Calculated properties

[HSE06 hybrid DFT] O vacancy decorated with 2 F atoms near the amorphous HfO₂/amorphous Al₂O₃ interface, 0.1 angstroms inside the Al₂O₃ (amorphous) from interface 1 (remark: one site in one model; includes a wider rearrangement of the stack; its depth differs with its charge; not checked against measurements): binding energy of 2 F relative to free atoms (positive = bound), in charge state 0 before and after = 13.01 eV, total binding energy with respect to 2 isolated F atoms (positive = stable), Fermi level at the a-HfO₂ conduction band edge = 12.32 eV